First-principles data

According to r²SCAN on HSE06 geometries, substitutional C on the Al site neighboring substitutional N on the O site (C_Al–N_O) in sapphire (alumina) (charge +1, spin 1/2, about C1 symmetry, nucleus: Al with 5 O at 1.76 to 2.06 Å and 1 N at 2.13 Å, 2.13 Å from the atom with the most spin) (remark: this charge is never the stable one) has a quadrupole coupling constant C_Q(²⁷Al) of -6.17 MHz and a Voronoi spin population of the atom of -0.004 electrons.